With r²SCAN, we obtain for YIrZn2 in Pnma a states at Fermi level with spin-orbit coupling of 0.44 per eV per atom and a cohesive energy with spin-orbit coupling of 3.93 eV/atom. With r²SCAN+rVV10, we obtain for Y6ZnTe5 in C2/m a states at Fermi level with spin-orbit coupling of 0.36 per eV per atom. Calculations on Li$_{2}$AmN$_{2}$ in P$\bar{3}$m1, #164 with r²SCAN yield a states at Fermi level with spin-orbit coupling of 0.21 per eV per atom. Calculations on Ba$_{2}$Au$_{4}$In$_{3}$Bi in P$\bar{4}$m2, #115 with r²SCAN yield a states at Fermi level with spin-orbit coupling of 0.63 per eV per atom. With r²SCAN, we obtain for MnPt$_{12}$Al$_{3}$ in P4/mmm, #123 a states at Fermi level with spin-orbit coupling of 0.73 per eV per atom and a cohesive energy with spin-orbit coupling of 5.37 eV/atom. Calculations on La$_{6}$ZnSb$_{15}$ in Imm2, #44 with r²SCAN+rVV10 yield a states at Fermi level with spin-orbit coupling of 0.27 per eV per atom. With r²SCAN+rVV10, we obtain for Na$_{2}$Ag$_{2}$PuTe$_{4}$ in C2/m, #12 a states at Fermi level with spin-orbit coupling of 0.39 per eV per atom. With r²SCAN, we obtain for TbNiSn in Pnma a states at Fermi level with spin-orbit coupling of 0.57 per eV per atom. With r²SCAN, we obtain for Zr$_{4}$MnIr$_{3}$ in I4/mmm, #139 a states at Fermi level with spin-orbit coupling of 0.85 per eV per atom and a cohesive energy with spin-orbit coupling of 6.27 eV/atom. With r²SCAN, we obtain for MgTaCo$_{4}$ in F$\bar{4}$3m, #216 a states at Fermi level with spin-orbit coupling of 1.02 per eV per atom and a cohesive energy with spin-orbit coupling of 4.65 eV/atom. Calculations on Zr3Ni8Pt in R3m with r²SCAN yield a states at Fermi level with spin-orbit coupling of 0.67 per eV per atom and a cohesive energy with spin-orbit coupling of 5.37 eV/atom. Calculations on TaRh$_{2}$Pt$_{3}$ in Fddd, #70 with r²SCAN yield a states at Fermi level with spin-orbit coupling of 0.86 per eV per atom and a cohesive energy with spin-orbit coupling of 6.05 eV/atom. Calculations on Zr10MoBi5 in I422 with r²SCAN yield a states at Fermi level with spin-orbit coupling of 0.81 per eV per atom. Calculations on Heusler Fe$_{2}$VSn with r²SCAN yield a states at Fermi level with spin-orbit coupling of 0.48 per eV per atom. Calculations on CrOsO4 in Cmmm with r²SCAN+U yield a states at Fermi level with spin-orbit coupling of 0.29 per eV per atom. Calculations on CaIrCuSi$_{2}$ in I$\bar{4}$m2, #119 with r²SCAN yield a states at Fermi level with spin-orbit coupling of 0.40 per eV per atom and a cohesive energy with spin-orbit coupling of 4.99 eV/atom.